Simulation summary

Formula & Symmetry & Theory & Enthalpy of formation [eV per atom] \\
\hline
UGeS & I4/mmm & MACE-MPA-0 (machine-learned potential) & -1.0 \\
CoCuS$_2$ & P6$_3$/mmc, #194 & r²SCAN & -0.4 \\
CoSc$_6$Se$_2$ & P$\bar{6}$2m, #189 & mBEEF & -0.8 \\
In$_2$LaKCl$_6$ & R3, #146 & AM05 & -1.7 \\